First-principles data

Compound & Symmetry & Case & Theory & Remark & Result \\
\hline
CaCu5-type YCu₅ & - & structure optimized with r2SCAN & HSE06 & - & ballistic conductance per area (across the (0001) plane) 0.959 ×10¹⁵ S/m²; ballistic conductance per area (across the (10-10) plane) 0.598 ×10¹⁵ S/m²; ballistic conductance per area (across the (11-20) plane) 0.630 ×10¹⁵ S/m²; ballistic conductance per area (across the (10-11) plane) 0.873 ×10¹⁵ S/m² \\
D019 ZrNi₃ & P6₃/mmc & structure optimized with r2SCAN & r2SCAN + SOC & - & ballistic conductance per area (across the (0001) plane) 0.337 ×10¹⁵ S/m²; ballistic conductance per area (across the (10-10) plane) 0.177 ×10¹⁵ S/m²; ballistic conductance per area (across the (11-20) plane) 0.178 ×10¹⁵ S/m²; ballistic conductance per area (across the (10-11) plane) 0.270 ×10¹⁵ S/m² \\
SrAu2 & Imma & r2SCAN structure, axes a < b < c & r2SCAN & - & ballistic conductance per area (across the (111) plane) 0.405 ×10¹⁵ S/m² \\
orthorhombic dinickel silicide & - & - & RPBE & not checked against measurements & ballistic conductance per area (across the (111) plane) 0.633 ×10¹⁵ S/m²; ballistic conductance per area (mean over all planes) 0.624 ×10¹⁵ S/m² \\
Sr₃Tl₅ & Cmcm & r2SCAN-optimized geometry with lattice parameters b < a < c & HSE06 & - & ballistic conductance per area (across the (111) plane) 0.250 ×10¹⁵ S/m² \\
TaRhSi & Pnma & r2SCAN-optimized geometry with lattice parameters b < a < c & r2SCAN + SOC & - & ballistic conductance per area (across the (111) plane) 0.142 ×10¹⁵ S/m² \\
LaCoAl4 & Pmma & r2SCAN structure, axes b < c < a & r2SCAN & - & ballistic conductance per area (across the (111) plane) 0.117 ×10¹⁵ S/m² \\
NaCl-type tin arsenide & - & - & RPBE & not checked against measurements & ballistic conductance per area (across the (001) plane) 0.673 ×10¹⁵ S/m²; ballistic conductance per area (across the (110) plane) 0.775 ×10¹⁵ S/m²; ballistic conductance per area (across the (111) plane) 0.821 ×10¹⁵ S/m²; ballistic conductance per area (mean over all planes) 0.762 ×10¹⁵ S/m² \\